Compound & Symmetry & Method & Magnetic moment [μB per atom] \\
\hline
V12CoAl3 & Pmmm, #47 & r²SCAN & 0.00 \\
Cs2LiGdI6 & Fm-3m, #225 & r²SCAN+rVV10 & 0.70 \\
Rb2TlNpF8 & I-4m2, #119 & r²SCAN+U & 0.17 \\
Cu2FeO4 & I41/amd, #141 & r²SCAN+U & 0.57 \\
Ca5MgZn & P4/mmm, #123 & r²SCAN & 0.14 \\
ThFe5 & P6/mmm & r²SCAN & 1.93 \\
Ba2InNpS6 & P21/c & r²SCAN+rVV10 & 0.20 \\
La3RuIn & P-1, #2 & r²SCAN & 0.09 \\
AgCrSnSe2S2 & Imm2, #44 & r²SCAN & 0.00 \\
Ba2AuIn3 & Cm, #8 & r²SCAN & 0.05 \\
Rb2NpF8 & I4/mmm, #139 & r²SCAN+U & 0.09 \\
Fe6RhPt5 & Immm & r²SCAN & 1.82 \\
Na6TlBr8 & Fm-3m & r²SCAN+rVV10 & 0.00 \\
Hg2Co2O2(SO4)2·H2O & Pbcm, #57 & r²SCAN+U & 0.00 \\
Sc3Sb2 & Pnma, #62 & r²SCAN & 0.18 \\
TiNbCrMn & F-43m, #216 & r²SCAN & 0.42 \\
Ba2AuN2 & C2/c & r²SCAN & 0.06 \\
SrNi(SO4)2 & R-3, #148 & r²SCAN+U & 0.17 \\
CaMnOSe & Pnma & r²SCAN & 0.00 \\
RaCoAm2S5 & I4/mcm, #140 & r²SCAN & 1.00 \\
NaNpF6 & Fm-3m, #225 & r²SCAN & 0.25 \\
Mn2Fe3Zn & P4/mmm & r²SCAN & 0.45 \\
Zr2N & P-3m1, #164 & r²SCAN & 0.18 \\
Na2CrH2F8 & C2/m & r²SCAN+U & 0.15 \\
CsYbTe4 & P4/nbm, #125 & r²SCAN+rVV10 & 0.00 \\
CsHgPu2Cl8 & P2/m, #10 & r²SCAN+rVV10 & 0.00 \\
Rb3NpPu2Te6 & C2/m, #12 & r²SCAN+rVV10 & 0.00 \\
CsGaUBr6 & P-31c, #163 & r²SCAN+U & 0.22 \\
Ba2VBr6 & P21/c, #14 & r²SCAN+U+rVV10 & 0.00 \\
ZnMnF4 & Pnc2, #30 & r²SCAN+U & 0.00 \\
NaIn2PuI6 & R3, #146 & r²SCAN+rVV10 & 0.50 \\
CsCeBeSe4 & P21/m, #11 & r²SCAN+rVV10 & 0.02 \\